Simulation summary

| formula | symmetry | functional | remark | result |
|---|---|---|---|---|
| YCu3(OH)6Cl3 | P-3m1 | HSE06 | - | ε∞ 3.25; refractive index 1.80; birefringence Δn 0.010; reflectivity below the band gap 0.082; electronic dipole polarizability 22.7 Å³ per formula unit |
| AgBiF4 | P4/mmm | HSE06 | - | ε∞ 2.96; refractive index 1.72; birefringence Δn 0.060; reflectivity below the band gap 0.070; electronic dipole polarizability 8.59 Å³ per formula unit |
| DyAl3Cl12 | P3112 | r²SCAN and r²SCAN+rVV10 | - | ε∞ 2.49; ionic permittivity 1.47; refractive index 1.58; birefringence Δn 0.017; reflectivity below the band gap 0.050; electronic dipole polarizability 37.3 Å³ per formula unit |
| Sr3Fe2O5 | Immm | HSE06 | - | ε∞ 4.39; refractive index 2.09; birefringence Δn 0.213; reflectivity below the band gap 0.125; electronic dipole polarizability 18.4 Å³ per formula unit |
| CsDyCdSe3 | Cmcm | r²SCAN and r²SCAN+rVV10 | - | ε∞ 5.13; ionic permittivity 6.27; refractive index 2.26; birefringence Δn 0.325; reflectivity below the band gap 0.150; electronic dipole polarizability 25.6 Å³ per formula unit |
| Cu2ZnO4 | I4_1/amd | r²SCAN | - | ε∞ 7.57; ionic permittivity 3.45; refractive index 2.75; birefringence Δn 0.779; reflectivity below the band gap 0.218; electronic dipole polarizability 12.5 Å³ per formula unit |
| Lu3IrO7 | P2_1/m | HSE06 | - | ε∞ 5.20; refractive index 2.28; birefringence Δn 0.146; reflectivity below the band gap 0.152; electronic dipole polarizability 18.7 Å³ per formula unit |
| SrPtO3 | Cmcm | HSE06 | - | ε∞ 5.78; refractive index 2.40; birefringence Δn 0.493; reflectivity below the band gap 0.170; electronic dipole polarizability 9.14 Å³ per formula unit |
| thortveitite-type In2Si2O7 | - | HSE06 | - | ε∞ 3.11; refractive index 1.76; birefringence Δn 0.076; reflectivity below the band gap 0.076; electronic dipole polarizability 13.0 Å³ per formula unit |
| Ba2FeTeO6 | C2/m | r²SCAN+U and HSE06 | has imaginary modes | ε∞ 3.93; refractive index 1.98; birefringence Δn 0.025; reflectivity below the band gap 0.109; electronic dipole polarizability 16.9 Å³ per formula unit; highest polar LO phonon frequency 740 cm^-1 |
| La6MoO12 | R-3 | r²SCAN | - | ε∞ 4.58; ionic permittivity 27.1; refractive index 2.14; birefringence Δn 0.072; reflectivity below the band gap 0.132; electronic dipole polarizability 39.5 Å³ per formula unit |
| cubic Rb2KFeF6 | - | r²SCAN+U and HSE06 | has imaginary modes | ε∞ 2.08; refractive index 1.44; birefringence Δn 0.000; reflectivity below the band gap 0.033; electronic dipole polarizability 11.0 Å³ per formula unit; highest polar LO phonon frequency 546 cm^-1 |